According to r2SCAN on HSE06 geometries, an In_Zr center in m-O2Zr (charge 0, spin 1/2, about C1 symmetry, nucleus: Zr with 7 O at 2.06 to 2.28 Å, 2.13 Å from the atom with the most spin) (remark: a lower, rearranged state exists; the isotropic part is numerically unsure by about 3 MHz; the isotropic part lacks core polarization; in a test radical the isotropic part was over 25% off the all-electron value) has an a_iso(⁹¹Zr) of 8.74 MHz.